First-principles data

- α-cristobalite SiO2(101) with 4.9 single silanols per nm², band of the bend of CH bonded to two C and Hf (mixed with the C-C stretch of CH bonded to two C and Hf; the 4th highest in wavenumber of 6 such; 2 modes per cell) at the reacting site after the step O-Hf(C5H5)(NMe2)2* → O-HfH(C5H5)(NMe2)* + MeN=CH2 (earlier: HfCp(NMe2)3 binds at O-H and loses NMe2 as HNMe2), 1.6 nm² cell: PBEsol (remark: not checked against measurements; the product may have lower forms) infrared intensity (per cell, field normal to the surface) 1.1 km/mol
- otherwise H-terminated Si(001)-2×1, band of the bend of SiH bonded to Ge and two Si (2 modes per cell) at the reacting site after the step Si2H6(g) → Si2H5* + H* (at the two atoms of one dimer (bare Si and bare Ge)), lateral cell size 2.4 nm²: PBEsol (remark: not checked against measurements; the product may have lower forms; rough, from few k-points) infrared intensity (per cell, summed over both in-plane directions) 630 km/mol